crystal	space group	functional	avg. Bader vol. (Pd) [Å^3]	avg. Bader vol. (Bi) [Å^3]
Pd5Bi	C2/m	DFT (r2SCAN)	16.0	18.1